Computed values

Formula  Case  Functional  Remark  Result
amorphous SiO₂ with 4.1 OH/nm²  Hf(NO3)4 adsorbed on a full inhibitor layer of bis(dimethylamino)dimethylsilane (bound by SiMe2(NMe2)2 + H* → SiC4H12N* + C2H7N; 2.1 per nm²), slab cell with a surface area of 1.45 nm²  transition-state theory on HSE06-D3(BJ)//r2SCAN+rVV10  not checked against measurements; one patch of a glass that a learned potential made; the slab has a lower form; with estimated vibrations  log10 of the rate constant of molecular desorption in s⁻¹ (150 °C) 12.8
clean ruthenium (0001) surface  tetrakis(dimethylamido)hafnium adsorbed on a full inhibitor layer of (dimethylamino)trimethylsilane (bound by SiMe3(NMe2) → SiC5H14N* + ½ H2; 1.9 per nm²), slab cell with a surface area of 1.57 nm²  transition-state theory on optB88-vdW//r2SCAN+rVV10  not checked against measurements; with estimated vibrations  log10 of the rate constant of molecular desorption in s⁻¹ (150 °C) 10.2; log10 of the rate constant of molecular desorption in s⁻¹ (250 °C) 12.0; log10 of the rate constant of molecular desorption in s⁻¹ (350 °C) 13.1
amorphous Si₃N₄ surface with 4.3 NH₂ nm⁻² and 4.3 NH nm⁻²  (cyclopentadienyl)tris(dimethylamido)hafnium adsorbed on a full inhibitor layer of 2,2,6,6-tetramethyl-3,5-heptanedione (enol) (bound by Hthd + NH2* → C11H19O2* + NH3; 1.7 per nm²), slab cell with a surface area of 1.16 nm²  transition-state theory on HSE06-D3(BJ)//r2SCAN+rVV10  not checked against measurements; one patch of a glass that a learned potential made; the slab has a lower form; with estimated vibrations  log10 of the rate constant of molecular desorption in s⁻¹ (150 °C) 11.5; log10 of the rate constant of molecular desorption in s⁻¹ (250 °C) 13.0
clean tungsten (110) surface  tetrakis(dimethylamido)hafnium adsorbed on a full inhibitor layer of ethanethiol (bound by EtSH → C2H5S* + ½ H2; 6.1 per nm²), less one molecule per cell,, slab cell with a surface area of 1.48 nm²  transition-state theory on r2SCAN+rVV10  not checked against measurements; with estimated vibrations  log10 of the rate constant of molecular desorption in s⁻¹ (150 °C) 12.2
bare TiN(100) slab  HfCl4 adsorbed on a full inhibitor layer of acetylacetone (enol) (bound by Hacac → C5H7O2* + ½ H2; 3.4 per nm²), less one molecule per cell,, slab cell with a surface area of 1.78 nm²  transition-state theory on optB88-vdW//r2SCAN+rVV10  not checked against measurements; it binds more strongly between the inhibitors; with estimated vibrations  log10 of the rate constant of molecular desorption in s⁻¹ (150 °C) 12.1; log10 of the rate constant of molecular desorption in s⁻¹ (250 °C) 13.0
amorphous Al2O3 with 7.2 OH per nm²  trimethylgallium adsorbed on a full inhibitor layer of aniline (bound by aniline + OH* → C6H6N* + H2O; 4.5 per nm²), 1.11 nm² cell  transition-state theory on ωB97M-V//r2SCAN+rVV10  not checked against measurements; one patch of a glass that a learned potential made; the slab has a lower form; with estimated vibrations  log10 of the rate constant of molecular desorption in s⁻¹ (150 °C) 12.0; log10 of the rate constant of molecular desorption in s⁻¹ (250 °C) 12.8
F-terminated amorphous HfO₂ (6.7 F nm⁻²)  inhibitor layer of aniline (bound by aniline → aniline*), supercell area 1.19 nm², surface density 0.8 molecules per nm²  transition-state theory on r2SCAN+rVV10  this method missed its lab check on layers' densities and losses; one patch of a glass that a learned potential made; the slab has a lower form  log10 of the rate constant of molecular desorption in s⁻¹ (150 °C) 0.7; log10 of the rate constant of molecular desorption in s⁻¹ (250 °C) 3.9; log10 of the rate constant of molecular desorption in s⁻¹ (350 °C) 6.1; log10 of the rate constant of molecular desorption in s⁻¹ (450 °C) 7.7
Si(110), with one H on each top Si atom  SiCl4 adsorbed, 1.25 nm² cell  transition-state theory on ωB97M-V//r2SCAN+rVV10  not checked against measurements  log10 of the rate constant of molecular desorption in s⁻¹ (150 °C) 12.5
clean molybdenum (110) surface  MoCl5 adsorbed on a full inhibitor layer of CF3COOH (bound by CF3COOH → C2OF3* + O* + ½ H2; 3.9 per nm²), slab cell with a surface area of 1.54 nm²  transition-state theory on rev-vdW-DF2//r2SCAN+rVV10  not checked against measurements; with estimated vibrations  log10 of the rate constant of molecular desorption in s⁻¹ (250 °C) 12.8